Ca2W2N5 (C2/m), (110) surface, 14.0 Å film
functional: DFT (r2SCAN)
ionization potential: 1.79 eV

Sn2S2SeTe (Pm), sheet, 1 layer
functional: v2-sregTM
remark: doubtful
ionization potential: 5.79 eV